Calculated properties

crystal	space group	case	theory	remark	result
orthorhombic Mg2YNi(010) surface	Cmcm	9.9-Å-thick slab	r²SCAN+rVV10	-	density of states N(E) averaged over approximately EF ± 0.2 eV 0.592 states/eV per atom
hexagonal MgAg6Bi	P-6m2	neutral Ag vacancy (V(Ag)) (site 1 of 2), 24-atom simulation cell	TM	-	density of states N(E) averaged over approximately EF ± 0.4 eV 0.347 states/eV per atom
orthorhombic Ta4Cr7Mo	Cmm2	closely spaced dopants	SCAN+rVV10	-	density of states N(E) averaged over approximately EF ± 0.4 eV 0.973 states/eV per atom
NaMg2AlS4	I-42m	In substituting for Al, 1 in 8	r²SCAN+D3(BJ)	-	energy of substitution 1.5 eV
orthorhombic CoAgAl2	Cmme	-	DFT (r2SCAN)	-	mass density 6.680 g/cm3; mean nearest-neighbour distance 2.498 angstrom; a-axis length 5.211 angstrom; b-axis length 8.030 angstrom; c lattice constant 5.246 angstrom; mean Ag–neighbor distance (8 nearest neighbors) 2.619 angstrom
orthorhombic Pd2Cu3Ga8(010) surface	Cmmm	6.1-Å-thick slab	DFT (r2SCAN)	doubtful	density of states N(E) averaged over approximately EF ± 0.2 eV 0.467 states/eV per atom
monoclinic NaLiZnSe2(010) surface	C2/m	8.1-Å-thick slab	AM05	-	calculated smallest direct gap 2.107 eV
rhombohedral Pd2Te3(10-11) surface	R-3c	11.5-Å-thick slab	DFT (PBEsol)	-	mean nearest-neighbour distance 2.612 angstrom; film thickness measured between the outermost atomic centers 9.823 angstrom; minimum distance between any two atoms 2.569 angstrom
tetragonal PtCo8	I4/mmm	-	PET-OMat-S (machine-learned potential)	-	elastic modulus C44 134.4 GPa; highest zone-center phonon frequency of the computed cell 264.6 cm-1; Hill-averaged Poisson ratio 0.268; aggregate compressional wave velocity VP 5.231 km/s; shear sound speed (polycrystalline) 2.947 km/s; Debye temperature from elastic wave velocities 432.9 K
orthorhombic SrY2Te4(010) surface	Cmcm	14.2-Å-thick slab	hybrid DFT (HSE06)	-	conduction band minimum below the vacuum level 5.1 eV
hexagonal Zr5ZnSb3	P6_3/mcm	neutral Zn-on-Zr antisite (Zn(Zr)) (8-fold site), 36-atom supercell, referenced to the pure elements	DFT (PBEsol)	-	energy of formation 1.9 eV
hexagonal La3RhNi2Sn3(10-10) surface	P-62m	6.4-Å-thick slab	DFT (PBEsol)	-	surface energy σ 1.3 J/m^2
triclinic In7PAsSb5	P1	neutral As-on-Sb antisite (As(Sb)) (site 3 of 5), 28-atom simulation cell	revPBE0	-	calculated widest gap in the density of states around EF 0.754 eV; calculated energy gap between occupied and unoccupied states 0.754 eV
YScAuAg	-	thin (110)-oriented layer, ~10 Å thick, outermost Ag replaced by Zn	MS0	-	workfunction 3.6 eV
tetragonal NaTlO2(101) surface	I4_1/amd	4.3-Å-thick slab	hybrid DFT (HSE06)	-	calculated smallest direct gap 2.981 eV
tetragonal Au2CuAlTe4	I-42m	Ag dopant on a Cu site (Ag(Cu)), 1 of 4 replaced	DFT (PBEsol)	-	density of states N(E) averaged over approximately EF ± 0.4 eV 0.490 states/eV per atom
orthorhombic Ba5SrTiO8	Immm	-	DFT (r2SCAN)	doubtful: the cell and its end members may not have kept one structure	energy relative to the composition-weighted average of Sr6TiO8 and Ba6TiO8 in their Fm-3m forms 11.59 meV per atom
Y4C2Te	P21/m	neutral Y vacancy (14-fold site), 28-atom cell	hybrid DFT (HSE06)	-	density of states N(E) averaged over approximately EF ± 0.4 eV 0.341 states/eV per atom
tetragonal PtAgCu6	P4/mmm	neutral Ag vacancy (V(Ag)), 32-atom supercell, referenced to the pure elements	hybrid DFT (HSE06)	doubtful: it includes the strain energy of another functional's geometry	energy of formation 1.2 eV
tetragonal Ge9Si	I-4	neutral H interstitial (H(i)), 40-atom simulation cell, Si-rich chemical potentials	DFT (LDA)	doubtful	energy of formation 1.2 eV
tetragonal Ta4W5(101) surface	I4/mmm	9.1-Å-thick slab	DFT (r2SCAN)	-	surface energy σ 3.5 J/m^2
orthorhombic Ba2Pd3Ga4Sn	C222	-	rMS-RPBEl	-	density of states N(E) averaged over approximately EF ± 0.4 eV 0.535 states/eV per atom
Rb3MnH5	I4/mcm	-	HLE17	not the ground state	highest spin moment of any atom 4.447 μB
monoclinic CdZnIn4O8	C2/m	-	DFT (r2SCAN)	-	calculated widest gap in the density of states around EF 0.722 eV; calculated energy gap between occupied and unoccupied states 0.722 eV
Mg2AgInSe4	Cm	(010) surface, 8.5 Å film	HISS	-	conduction band minimum below the vacuum level 3.9 eV
monoclinic Ti2IrO5	C2/m	neutral Ti vacancy (V(Ti)) (site 1 of 2), 48-atom simulation cell	PBEsol+DMFT	-	largest local d moment surviving at long times in the paramagnet 0.608 μB; highest instantaneous on-site magnetic moment of the d electrons 1.329 μB
rhombohedral Ta6V7(10-11) surface	R-3m	12.8-Å-thick slab	hybrid DFT (HSE06)	-	calculated energy gap 0.0 eV
B6C	R-3m	Ge substituting for C, 1 in 8	DFT (PBEsol)	-	energy of substitution 0.7 eV
hexagonal Ti4GaC2As(11-20) surface	P-6m2	7.7-Å-thick slab	DFT (r2SCAN)	-	workfunction 3.7 eV
rhombohedral Ca3LaAl8	R3m	neutral Al vacancy (V(Al)) (site 4 of 4), 48-atom supercell, referenced to the pure elements	DFT (PBEsol)	-	energy of formation 1.5 eV
monoclinic Y2Zr2N3(001) surface	C2/m	16.6-Å-thick slab	DFT (r2SCAN)	-	surface energy σ 1.8 J/m^2
tetragonal LaCu2GaSn(100) surface	P4/nmm	4.4-Å-thick slab	r²SCAN+SOC	-	calculated energy gap 0.0 eV